Simulation summary

- gas-phase dissociative ionization e⁻ + Nb(NtBu)F2 → NbF2⁺ + NtBu + 2 e⁻: PBE0-D3(BJ)//ωB97X-D3(BJ) (remark: not checked against measurements) thermochemical onset at 0 K 13.15 eV
- amorphous InGaZnO_x (In/Ga/Zn molar ratio 5/1/3), O atom (bonded to 3 In; 3.38 Å from the defect) at an O vacancy (charge 0; the missing O was bonded to 2 In, 1 Ga and 1 Zn; nearest metals In at 1.6 Å, In at 2.0 Å, Zn at 2.5 Å, Ga at 2.8 Å and Zn at 3.6 Å): LAK on r2SCAN geometries (remark: such values missed their lab check; a learned potential made the glass) C_Q(¹⁷O) 5.49 MHz
- Si(100) 2×1 with both atoms of every dimer bearing one Br, etch step Br2(g) → Br (near the surface, with no covalent bond to it) + Br (on its neighbour Si), with none of the surface's bonds parted, where Br isn't free, but shares its unpaired electron with Br, 2.9 Å away (the first reaction of Br2 near the Si-Si back bond of (*Si)2(*SiBr)SiBr), in-plane supercell area: 1.18 nm2: r2SCAN+rVV10 (remark: not checked against measurements) pre-reaction adsorption energy, negative for a bound state -0.25 eV
- amorphous In-Zn-O with In:Zn = 1:1, O atom (bonded to 2 In and 2 Zn; 2.70 Å from the defect) (the higher in coupling of 2 such) at an O vacancy holding one H (charge -1; as H on metal; the missing O was bonded to 3 In and 1 Zn; nearest metals In at 1.7 Å, In at 2.3 Å, In at 2.5 Å, In at 2.5 Å and Zn at 3.5 Å): DFT-r2SCAN (remark: such values missed their lab check; a learned potential made the glass; it may ionize in a larger cell; metals trap two of the electrons, and in HSE06 such forms are almost never as stable as charge +1) C_Q(¹⁷O) -1.66 MHz, asymmetry parameter of the nuclear quadrupole interaction 0.58
- dissociation of adsorbed AlClF2 into AlF2* and Cl* on Al-terminated Al3Ta(110): r2SCAN+rVV10//rev-vdW-DF2 (remark: this method puts whole depositions too far uphill) reaction energy relative to isolated adsorbed species, without coadsorbate interactions 0.82 eV
- wurtzite Al0.67Sc0.33N with Hf on 12.5% of the cation sites and compensating vacancies on 4.17% of the cation sites, stress-free, one quasi-random Al24Sc16Hf6N48 cell: r2SCAN+rVV10 (remark: this method missed its lab check) ε∞ (E ⊥ c) 5.36, ε∞ (E ∥ c) 5.74
- α-cristobalite SiO2(101) with 4.9 single silanols per nm², reaction O-H* + Cu(acac)2 → O-Cu(acac)* + Hacac (first ligand exchange), 1.63 nm² cell: rev-vdW-DF2//r2SCAN+rVV10 (remark: not checked against measurements) adsorption energy prior to reaction, negative for binding -1.28 eV, reaction energy from separated reactants to separated products 0.13 eV, energy change from the separated reactants to the separated products, at the energetically preferred site found 0.06 eV, energy of reaction from isolated reactants to adsorbed products, before any product desorbs -0.89 eV, desorption energy of the gas-phase product 1.02 eV
- gas-phase reaction Nb(OiPr)5 + H2O → Nb(OH)(OiPr)4 + iPrOH: transition-state theory on r2SCAN-D4//PBE0-D3(BJ) (remark: not checked against measurements; the saddle lies below the separated products; the reactants first form a complex; the barrier from the reactants' complex may be much higher) base-10 logarithm of the per-molecule reaction rate in s⁻¹ at 200 °C and p(co-reactant) = 100 Pa 4.2, base-10 logarithm of the per-molecule reaction rate in s⁻¹ at 300 °C and p(co-reactant) = 100 Pa 3.7, base-10 logarithm of the per-molecule reaction rate in s⁻¹ at 400 °C and p(co-reactant) = 100 Pa 3.4
- gaseous cyclohexene, C atom (bonded to 2 H and 2 C; C-C 1.53 Å; one of 2 alike), isolated gas-phase molecule: r2SCAN ΔSCF on r2SCAN+rVV10 geometries C 1s BE (vs. E_vac, one-point calibration to experiment) 290.43 eV, C 1s XPS peak shift in binding energy, referenced to C with 4 bonded H neighbours in CH4 vapour -0.41 eV, initial-state contribution to the C 1s core-level shift relative to C bonded to 4 H in gas-phase CH4 0.39 eV, final-state contribution to the C 1s core-level shift relative to C bonded to 4 H in gas-phase CH4 -0.80 eV
- the aqueous cleavage of the Si-Si bond of SiHF2-SiH3 (a cluster model of silicon) by HF, 3 further explicit waters, etchant at 1 mol/L, associative path: PBE0-D3(BJ)/SMD//B3LYP-D4 (remark: this method missed its lab check) Gibbs energy change ΔG for forming the prereaction complex from the separated reactants at 25 °C 26.1 kJ mol⁻¹, ΔG_TS1 vs. isolated reactants (Si–F bond making plus 2 H transfers, T = 25 °C) 29.2 kJ mol⁻¹, ΔG(INT) vs. separated reactants (adduct, 25 °C) 13.4 kJ mol⁻¹, G(TS2) − G(separated reactants) for Si–Si cleavage with H transfer at 25 °C 78.2 kJ mol⁻¹, ΔG(separated reactants → product complex) at 25 °C -80.0 kJ mol⁻¹
- indium-doped wurtzite GaN (8.33% of cation sites), (0001) film, biaxial strain ε = +3%, one Ga44In4N48 quasirandom cell, no domain walls: DFT-PBEsol (remark: not checked against measurements) elastic modulus C11 280 GPa, elastic modulus C12 84 GPa, elastic modulus C13 82 GPa, elastic modulus C33 305 GPa, elastic modulus C44 90 GPa
- reaction FeO(g) → Fe(g) + O(g): ωB97M-V//ωB97X-D3(BJ) (remark: not checked against measurements) bond dissociation energy (BDE) at 0 K 3.81 eV
- S-covered Cu(110) at a coverage of 2.8 S atoms/nm², starting from the clean surface, removal of one surface atom as Cu(g), in-plane supercell area: 0.72 nm2: RPBE//r2SCAN+rVV10 (remark: not checked against measurements; an upper bound) ΔE_removal at the most favorable site found, with any ligands drawn from the surface 3.23 eV
- Cl on the Ni site at the coincidence interface between NiAl(110) and O-terminated α-quartz SiO2(0001), interfacial solute density of one atom per 1.74 nm², 15:8 surface cells in coincidence at 30°, SiO2 side strained by 2.9% and 0.8%: DFT-PBEsol (remark: the same calculation in r2SCAN missed its lab check; an idealized interface, with no sites tried inside the SiO2; the partner has distorted; a lower, rearranged form isn't counted; the conductor would break within itself first; the fracture surfaces are metastable; the bare oxygen-rich face may have a lower form) ΔW_sep per solute atom (Rice-Wang), solute on the NiAl fracture surface, negative for embrittlement -0.23 eV
- Bi_3 cluster on the clean α-Al2O3(0001) surface, adsorption only, no surface reaction: r2SCAN+rVV10 (remark: this method missed its lab check; the flat form isn't level) energy of the heaped or upright form less the flat-lying form 0.89 eV
- polar orthorhombic (Pca21) ZrO2 with Sn on 6.25% of the cation sites and uncompensated vacancies on 1.56% of the O sites, stress-free, one quasi-random Zr30Sn2O63 cell, uniform polarization reversal with the polar and spacer layers swapping roles: DFT-PBEsol (remark: the same calculation in r2SCAN+rVV10 missed its lab check; real films switch at far lower fields) forward intrinsic coercive field (maximum-slope estimate from the switching path) 8.9 MV/cm, intrinsic coercive field from the maximum slope of the switching path, backward 6.5 MV/cm